Task: estimate the DD-r2SCAN result for the point defect S<sub>O</sub> in monoclinic HfO<sub>2</sub> (3-fold Hf-coordinated O site, mean distance 2.08 Å, total magnetic moment 0 μB for q = +4 and 1 μB for q = +3, metastable configuration for q = +3) (remark: it has rearranged away from the named sites; the same atoms are lower as another defect; a lower electronic state was found; one charge is never the lowest (negative U); such values missed their lab check).
Answer: emission width at 0 K (electron capture at charge +4) 0.48 eV

Task: estimate the HISS result for the (Pt<sub>Si</sub> + Ga<sub>Si</sub>) complex in diamond cubic Si (No. 227) (M<sub>tot</sub> = 1 μ_B at q = 0, M<sub>tot</sub> = 0 μ_B at q = -1) (remark: the spin is unsure; such values missed their lab check).
Answer: emission width at 0 K (electron capture at charge 0) 0.12 eV and emission width at 0 K (hole capture at charge -1) 0.12 eV

Task: estimate the DD-r2SCAN result for Cl on C's site in 4H-SiC (P63mc) (on the hexagonal site of C, net spin 0 μB at charge +1 and 1 μB at charge 0) (remark: the spin is unsure; a lower electronic state was found; such values missed their lab check).
Answer: emission width at 0 K (hole capture at charge 0) 0.47 eV

Q: What does DD-r2SCAN give for Sc on Ga's site next to a vacancy of N in wurtzite GaN (P63mc) (net spin 1 μB at charge 0 and 2 μB at charge -1) (remark: the spin is unsure; such values missed their lab check)?
A: The emission width at 0 K (hole capture at charge -1) is 0.38 eV.